DFT results

Formula; Space group; Functional; Result
TaNbIr6; P4/mmm; r2SCAN meta-GGA; "plasma frequency 5.24 eV; rms Fermi velocity 7.37 ×10⁵ m/s; resistivity times mean free path 14.2 ×10⁻¹⁶ Ω m²; lowest plasma frequency 5.19 eV; highest plasma frequency 5.33 eV; resistivity times mean free path along best axis 13.8 ×10⁻¹⁶ Ω m²"
YRhCu4; Cmmm; r2SCAN meta-GGA; "plasma frequency 4.44 eV; rms Fermi velocity 5.92 ×10⁵ m/s; resistivity times mean free path 15.8 ×10⁻¹⁶ Ω m²; lowest plasma frequency 3.10 eV; highest plasma frequency 5.69 eV; resistivity times mean free path along best axis 9.90 ×10⁻¹⁶ Ω m²"
Y12Fe6Sn; Im-3; r2SCAN meta-GGA; "plasma frequency 1.67 eV; rms Fermi velocity 1.71 ×10⁵ m/s; resistivity times mean free path 33.2 ×10⁻¹⁶ Ω m²; spin polarisation of current 27 %"
AgPd4O8; R-3m; r2SCAN meta-GGA; "plasma frequency 1.73 eV; rms Fermi velocity 3.02 ×10⁵ m/s; resistivity times mean free path 54.8 ×10⁻¹⁶ Ω m²; lowest plasma frequency 1.30 eV; highest plasma frequency 1.91 eV; resistivity times mean free path along best axis 47.0 ×10⁻¹⁶ Ω m²"